DFT results

Calculations on RbKCu2C4 in P-4m2 (1 + 1 superlattice) with DFT-LDA (remark: doubtful: it relaxed to a cell whose proportions differ from the given one's by over 8%) yield a calculated band gap of 1.5 eV.